Calculations on Ge1 Mg4 O8 Si1 [I-4, No. 82] with rigid-ion Morse (force field) yield a bulk modulus B of 113 GPa.